Ga on Sn's site in free-standing monolayer 1T-SnS2 by hybrid DFT (HSE06) (remark: the defect holds the carrier little better than the perfect sheet does; the same atoms are lower as another defect; such values missed their lab check) -> transition level above valence band (+2/+1) -0.59 eV, transition level below conduction band (+2/+1) 3.12 eV, transition level relative to the vacuum level (+2/+1) -8.04 eV
4H-SiC (P6_3mc), niobium replacing silicon (Nb_Si), on the quasi-cubic site of Si, net spin 0 μB at charge +1 and 1 μB at charge 0 by DD-r2SCAN -> transition level above valence band (+1/0) 2.22 eV, transition level below conduction band (+1/0) 1.28 eV
single interstitial Cu atom in a-Ga2O3, mean over cells' lowest sites by HSE06 on r2SCAN geometries (remark: not checked against measurements; a learned potential made the glass) -> transition level above valence band (+2/+1) 2.73 eV
ZB GaAs, interstitial sodium (Na_i) by DD-RSH-CAM + a hydrogenic model with r2SCAN's band mass (remark: a lower state may be missing; spin-orbit coupling matters here, and is left out; this method missed its lab check) -> transition level above valence band (+1/0) 1.57 eV, transition level below conduction band (+1/0) 0.00 eV